DFT results

At the DD-PBE0 on HSE06 geometries level, substitutional Cr in Si (charge 0, spin 1, about Td symmetry, nucleus: Si with 4 Si at 2.35 to 2.36 Å, 3.87 Å from the atom with the most spin, mean of 12 alike) (remark: may be spin-contaminated; the isotropic part lacks core polarization) shows an A_iso(²⁹Si) of -7.91 MHz and a silicon-29 dipolar hyperfine coupling constant (A∥ − A_iso)/2 of 0.08 MHz.